Simulation summary

At the MS-B86bl level, cubic MgScCu4 in F-43m shows a formation energy of -0.25 eV per atom.
At the r2SCAN+D3(BJ) level, tetragonal Al2BAs3 in I-4m2 (-0.75% biaxial strain in the (001) plane) shows a theoretical band gap of 1.14 eV.
According to r2SCAN+D3(BJ), wurtzite BeO (+2% biaxial strain in the (10-10) plane) has an energy relative to the unstrained cell of 8.021 meV/atom and a mean in-plane stress, positive in tension of 9.717 GPa.
At the r2SCAN level, orthorhombic ZrTiS4 in Imma shows a formation energy of -1.65 eV per atom.